Calculated properties

crystal	symmetry	functional	mean distance between the Mg site and its first-shell neighbors [Å]
Mg3PI3	Pm	r2SCAN meta-GGA	2.452
Mg2 O1 S1	Cm, #8	r2SCAN meta-GGA	2.101